## Ag8Cu in C2/m, +4.5% biaxial strain in the (100) plane
EAM (force field) results
strain energy E_s: 29.90 meV atom⁻¹
half-trace of the in-plane stress tensor (compression negative): 5.927 GPa

## Al5NPAs3 in R3m, pressurized to 1.5 GPa
hybrid DFT (HSE06) results
length of lattice vector a: 3.791 angstrom
unit-cell parameter c: 46.65 angstrom
crystal density: 3.471 g/cc
⟨d_NN⟩: 2.253 angstrom
shortest bond length from As to its first coordination sphere: 2.375 angstrom
longest As–neighbour distance in the first coordination sphere: 2.429 angstrom

## SnPSe in Pnna
rev-vdW-DF2 results
heat of formation: -0.13 eV per atom

## Zr4IrRh3As4 in P-43m
DFT (r2SCAN) results
atomic volume: 18.8 Å³/atom